Calculated properties

1. bixbyite In2O3 in Ia-3, vacancy of In next to a vacancy of O, charge 0, spin 1/2, on the In site with 6 O at a mean 2.19 Å, about C1 symmetry, nucleus: In with 6 O at 2.05 to 2.28 Å, 2.28 Å from the atom with the most spin: PBEsol on HSE06 geometries (remark: this charge is never the stable one; the sign means little, as η is near 1) quadrupole coupling eQVzz/h of ¹¹⁵In 175 MHz
2. indium gallium zinc oxide (InGaZnO₄) in No. 10, V(Zn)-V(Zn) complex, Ga and Zn ordered in rows, charge -1, spin 1/2, about C1 symmetry, nucleus: In with 6 O at 2.08 to 2.27 Å, 4.67 Å from the atom with the most spin: HSE06 quadrupole coupling eQVzz/h of ¹¹⁵In 242 MHz, field-gradient asymmetry η 0.87, net spin on the atom (in its Voronoi cell) 0.000 electrons